Calculated properties

(2×2) reconstruction of clean InAs(111)B, reaction PH2C(CH3)3(g) → PHC(CH3)3* + H* (dissociative adsorption) at two atoms of one trimer (bare As and bare As), 1.92 nm² surface cell by transition-state theory on r2SCAN+rVV10 (remark: this method missed its lab check on barriers; a lower path may exist) → log10 k_ads→TS (k in s⁻¹) at 400 °C 2.9, log10 k_ads→TS (k in s⁻¹) at 550 °C 4.8, log10 k_ads→TS (k in s⁻¹) at 700 °C 6.1
amorphous SiO2 with 4.1 OH groups per square nanometer, reaction O-H* + O-SiMe2Cl* → (O)2SiMe2* + HCl (later ligand exchange; following O-H* + SiMe2Cl2 → O-SiMe2Cl* + HCl; the grafted Si is bonded to one O of the surface), 1.45 nm² surface cell by transition-state theory on RPBE//r2SCAN+rVV10 (remark: r2SCAN+rVV10 missed its lab check on barriers; one patch of a glass that a learned potential made) → log₁₀ of the first-order rate constant for barrier crossing at 100 °C, in s⁻¹ -6.4, log₁₀ of the first-order rate constant for barrier crossing at 200 °C, in s⁻¹ -2.6, log₁₀ of the first-order rate constant for barrier crossing at 300 °C, in s⁻¹ -0.1, log₁₀ of the first-order rate constant for barrier crossing at 400 °C, in s⁻¹ 1.6
silicon (001)-2x1 passivated with hydrogen except at the sites involved, reaction C3H7* → H* + C3H6(g) (β-hydride elimination; the group's β H atom goes to the Si atom that bore the alkyl) at the two atoms of one dimer (Si-C3H7 and Si-H), 2.36 nm² supercell by transition-state theory on HSE06-D3(BJ)//r2SCAN+rVV10 with a CCSD(T) cluster correction (remark: not checked against measurements) → base-10 logarithm of the rate constant in s⁻¹ for crossing the activation barrier at 400 °C -11.3, base-10 logarithm of the rate constant in s⁻¹ for crossing the activation barrier at 600 °C -5.6, base-10 logarithm of the rate constant in s⁻¹ for crossing the activation barrier at 800 °C -1.9, base-10 logarithm of the rate constant in s⁻¹ for crossing the activation barrier at 1000 °C 0.6
Si0.5Ge0.5(100), with OH on each dimer's Si and H on its Ge, on alternate sides of the row, reaction O-H* + WF6 → O-WF5* + HF (first ligand exchange), 1.22 nm² cell by transition-state theory on HSE06-D3(BJ)//r2SCAN+rVV10 with a ωB97M-V cluster correction (remark: r2SCAN+rVV10 missed its lab check on barriers; one random arrangement of the alloy) → log10 k_ads→TS (k in s⁻¹) at 300 °C 7.3, log10 k_ads→TS (k in s⁻¹) at 400 °C 8.2
clean (-111) facet of monoclinic HfO2, reaction GaEt3 → GaEt2* + Et* (dissociative adsorption), 1.31 nm² surface cell by transition-state theory on HSE06-D3(BJ)//r2SCAN+rVV10 (remark: r2SCAN+rVV10 missed its lab check on barriers; a lower path may exist) → log10 k_ads→TS (k in s⁻¹) at 100 °C 6.4, log10 k_ads→TS (k in s⁻¹) at 200 °C 7.8, log10 k_ads→TS (k in s⁻¹) at 300 °C 8.8, log10 k_ads→TS (k in s⁻¹) at 400 °C 9.4
hydroxylated (001) surface of anatase TiO2, bearing 4.7 terminal OH groups per square nanometre, reaction O-H* + O-Ti(OH)3* → (O)2Ti(OH)2* + H2O (condensation; following O-H* + TiCl4 → O-TiCl3* + HCl and then O-TiCl3* + H2O → O-TiCl2(OH)* + HCl and then O-TiCl2(OH)* + H2O → O-TiCl(OH)2* + HCl and then O-TiCl(OH)2* + H2O → O-Ti(OH)3* + HCl; the grafted Ti is bonded to two O of the surface), 1.28 nm² surface cell by transition-state theory on r2SCAN+rVV10 (remark: not checked against measurements; the products lie above the transition state) → log₁₀ of the first-order rate constant for barrier crossing at 100 °C, in s⁻¹ 7.7, log₁₀ of the first-order rate constant for barrier crossing at 200 °C, in s⁻¹ 8.6, log₁₀ of the first-order rate constant for barrier crossing at 300 °C, in s⁻¹ 9.3, log₁₀ of the first-order rate constant for barrier crossing at 400 °C, in s⁻¹ 9.7
H-covered 4H-SiC(000-1) with bilayer steps, apart from the reacting sites, reaction SiH2Cl* + H* → SiH2* + HCl(g) (elimination from an adsorbed fragment; the group's Cl leaves with the other site's H, and its Si atom bonds to that site) at an atom of a step's edge and a top atom bonded to it (Si-SiH2Cl and C-H), 2.62 nm² surface cell by transition-state theory on ωB97M-V//r2SCAN+rVV10 with a CCSD(T) cluster correction (remark: not checked against measurements) → log₁₀ of the first-order rate constant for barrier crossing at 1100 °C, in s⁻¹ 1.7, log₁₀ of the first-order rate constant for barrier crossing at 1350 °C, in s⁻¹ 3.4, log₁₀ of the first-order rate constant for barrier crossing at 1600 °C, in s⁻¹ 4.7
pristine bixbyite Y2O3(111), etch step *OH + *OH → *O + H2O(g) (H2O forming from OH and a neighbouring OH; once the site has reacted with 2 HCl), 1.94 nm² surface cell by transition-state theory on r2SCAN+rVV10 (remark: not checked against measurements; the initial surface may have a lower form; the products lie above the transition state; the saddle may be that of another motion) → base-10 logarithm of the rate constant k (s⁻¹) for crossing the activation barrier at 25 °C -24.3, base-10 logarithm of the rate constant k (s⁻¹) for crossing the activation barrier at 250 °C -8.1, base-10 logarithm of the rate constant k (s⁻¹) for crossing the activation barrier at 600 °C 0.5
monoclinic ZrO2(-111) bearing 4.5 bridging OH per nm² (hydroxylated), reaction O-H* + Zr(MeCp)2Me(OMe) → O-Zr(MeCp)2Me* + MeOH (first ligand exchange), 1.33 nm² supercell by transition-state theory on r2SCAN+rVV10 (remark: this method missed its lab check on barriers; a higher saddle may lie on the way; the products lie above the transition state) → log10 surface reaction rate constant (s⁻¹, from the adsorbed state, 100 °C) 5.4, log10 surface reaction rate constant (s⁻¹, from the adsorbed state, 200 °C) 7.1, log10 surface reaction rate constant (s⁻¹, from the adsorbed state, 300 °C) 8.2, log10 surface reaction rate constant (s⁻¹, from the adsorbed state, 400 °C) 9.0
hydroxylated α-Al2O3(0001) surface bearing 15.3 bridging OH per nm², reaction O-H* + PCl3 → O-PCl2* + HCl (first ligand exchange), 1.37 nm² supercell by transition-state theory on r2SCAN+rVV10 (remark: this method missed its lab check on barriers) → log10 surface reaction rate constant (s⁻¹, from the adsorbed state, 300 °C) 6.7, log10 surface reaction rate constant (s⁻¹, from the adsorbed state, 400 °C) 7.6
β-Si3N4(0001) substrate with reactive-site densities of 6.0 NH2/nm² and 6.0 NH/nm², reaction N-H* + SiHCl3 → N-SiHCl2* + HCl (first ligand exchange), 1.50 nm² surface cell by transition-state theory on r2SCAN+rVV10 (remark: this method missed its lab check on barriers; a lower path may exist) → log10 k_ads→TS (k in s⁻¹) at 300 °C 9.4, log10 k_ads→TS (k in s⁻¹) at 400 °C 9.8
ZnF2(110), ligand transfer F* + HCOOH → HCOO* + HF, which hands HCOO to a top Zn atom (originally bonded to 5 F), 1.65 nm² cell by transition-state theory on rev-vdW-DF2//r2SCAN+rVV10 (remark: r2SCAN+rVV10 missed its lab check on barriers; the products lie above the transition state) → log10 k_ads→TS (s⁻¹) at 150 °C, adsorbed state as reactant 2.5, log10 k_ads→TS (s⁻¹) at 250 °C, adsorbed state as reactant 4.3, log10 k_ads→TS (s⁻¹) at 350 °C, adsorbed state as reactant 5.5
otherwise adsorbate-free GaAs(110) surface, reaction CH3* + H* → CH4(g) (recombinative desorption) at two bonded surface atoms (Ga-CH3 and P-H), 1.35 nm² surface cell by transition-state theory on HSE06-D3(BJ)//r2SCAN+rVV10 (remark: r2SCAN+rVV10 missed its lab check on barriers; a higher saddle may lie on the way) → log₁₀ of the first-order rate constant for barrier crossing at 400 °C, in s⁻¹ -0.8, log₁₀ of the first-order rate constant for barrier crossing at 550 °C, in s⁻¹ 1.8, log₁₀ of the first-order rate constant for barrier crossing at 700 °C, in s⁻¹ 3.5
bixbyite In2O3(111) with a bridging hydroxyl coverage of 3.4 OH/nm², reaction O-H* + Ta(NMe2)5 → O-Ta(NMe2)4* + HNMe2 (first ligand exchange), 1.78 nm² surface cell by transition-state theory on HSE06-D3(BJ)//r2SCAN+rVV10 (remark: r2SCAN+rVV10 missed its lab check on barriers; a barrierless path may exist) → log10 k_ads→TS (k in s⁻¹) at 100 °C 11.1, log10 k_ads→TS (k in s⁻¹) at 200 °C 11.4, log10 k_ads→TS (k in s⁻¹) at 300 °C 11.5, log10 k_ads→TS (k in s⁻¹) at 400 °C 11.6
H/Ge(001)-(2×1), H-covered everywhere but the reaction site, reaction SiH2Cl* + H* → SiH2* + HCl(g) (elimination from an adsorbed fragment; the group's Cl leaves with the other site's H) at the two atoms of one dimer (Ge-SiH2Cl and Ge-H), 2.56 nm² surface cell by transition-state theory on RPBE//r2SCAN+rVV10 (remark: not checked against measurements; a lower path may exist) → common logarithm of the rate constant in s⁻¹ for going from the path's initial state over the barrier at 300 °C -7.8, common logarithm of the rate constant in s⁻¹ for going from the path's initial state over the barrier at 400 °C -4.6, common logarithm of the rate constant in s⁻¹ for going from the path's initial state over the barrier at 500 °C -2.2
rutile SnO2(110), hydroxylated with 4.7 terminal OH/nm² and 4.7 bridging OH/nm², reaction O-H* + SiH3(NiPr2) → O-SiH3* + HNiPr2 (first ligand exchange), 1.29 nm² surface cell by transition-state theory on rev-vdW-DF2//r2SCAN+rVV10 (remark: r2SCAN+rVV10 missed its lab check on barriers; a higher saddle may lie on the way; a lower path may exist; other bonds change too; sensitive to the slab's thickness) → log10 k_ads→TS (k in s⁻¹) at 100 °C 11.5, log10 k_ads→TS (k in s⁻¹) at 200 °C 11.7, log10 k_ads→TS (k in s⁻¹) at 300 °C 11.8, log10 k_ads→TS (k in s⁻¹) at 400 °C 11.9
bare Co(0001), reaction SiCl4 → SiCl3* + Cl* (dissociative adsorption), 0.84 nm² cell by transition-state theory on rev-vdW-DF2//r2SCAN+rVV10 (remark: r2SCAN+rVV10 missed its lab check on barriers) → log10 k_ads→TS (k in s⁻¹) at 300 °C 8.6, log10 k_ads→TS (k in s⁻¹) at 400 °C 9.2
otherwise clean 2×2 adatom reconstruction of Ge(111), reaction F* + H* → HF(g) (recombinative desorption) at an adatom and the nearest rest atom (Ge-F and Sn-H), 1.66 nm² surface cell by transition-state theory on r2SCAN+rVV10 (remark: this method missed its lab check on barriers) → log₁₀ of the first-order rate constant for barrier crossing at 300 °C, in s⁻¹ 3.1, log₁₀ of the first-order rate constant for barrier crossing at 400 °C, in s⁻¹ 4.6, log₁₀ of the first-order rate constant for barrier crossing at 500 °C, in s⁻¹ 5.7
otherwise adsorbate-free InP(110) surface, reaction SiH3* → SiH2* + H* (decomposition of an adsorbed fragment; the group's H moves to a surface P atom that is three or more bonds from its site, and its Si atom bonds to a surface In atom that is two bonds from its site) at two bonded surface atoms (In-SiH3 and P-H), 1.47 nm² surface cell by transition-state theory on HSE06-D3(BJ)//r2SCAN+rVV10 (remark: r2SCAN+rVV10 missed its lab check on barriers) → log₁₀ of the first-order rate constant for barrier crossing at 400 °C, in s⁻¹ 1.6, log₁₀ of the first-order rate constant for barrier crossing at 550 °C, in s⁻¹ 3.6, log₁₀ of the first-order rate constant for barrier crossing at 700 °C, in s⁻¹ 4.9